Calculations on a thin (001)-oriented layer of HfTa2C3 (slab thickness ca. 10 Å, Miller indices {110} referred to the underlying cubic lattice) with DFT (PBEsol) yield a density of states within about 0.2 eV of the Fermi energy of 0.353 states/eV per atom.
Calculations on a (100)-oriented surface of NiAgCu2 (I-4m2, tetragonal) (d_slab = 3.7 Å) with DFT-LDA yield a density of states within about 0.2 eV of the Fermi energy of 0.637 states/eV per atom.
With r2SCAN+rVV10, we obtain for α-MoB2 (P6/mmm) a density of states within about 0.2 eV of the Fermi energy of 0.478 states/eV per atom and a ⟨vF⟩ of 6.694 10⁵ m/s.
With DFT (PBE), we obtain for ThCr2Si2-type SrCo2P2 a density of states within about 0.2 eV of the Fermi energy of 0.653 states/eV per atom, a near-EF spin polarization of 34.25 % and a maximum spin magnetic moment on a single atom of 0.356 μB.